| Crystal | Symmetry | Theory | Average Bader volume of Ca [Å³] | Average Bader volume of Ag [Å³] | Average Bader volume of Au [Å³] |
|---|---|---|---|---|---|
| monoclinic Ag1 Au1 Ca3 | Pm, no. 6 | r2SCAN | 19.5 | 42.5 | 49.7 |